First-principles data

DFT (PBEsol) gives RuCo4Ni (Amm2) (remark: without LO-TO splitting) a maximum zone-center phonon frequency (no LO-TO splitting) of 299 cm-1. DFT (PBEsol) predicts that a neutral V_Ni center (site 3 of 4) in tetragonal Ni9Mn2Sb (P4/mmm, #123) (48-atom supercell) has an average DOS within approximately ±0.4 eV of the Fermi level of 1.029 states/eV per atom, a spin polarization around the Fermi energy of 10.29 %, a total magnetic moment per cell of 37.2 μB and a largest local spin magnetic moment μ_spin of 3.192 μB.